{"formula": "hcp elemental silver", "case": "biaxially strained by -3% in the (0001) plane, cell otherwise fixed", "xc": "EAM (force field)", "lowest zone-center optical phonon frequency (negative if imaginary) [1/cm]": 75.32}
{"formula": "Cu5Pt", "sg": "P-3m1", "xc": "EAM (force field)", "lowest zone-center optical phonon frequency (negative if imaginary) [1/cm]": 41.32}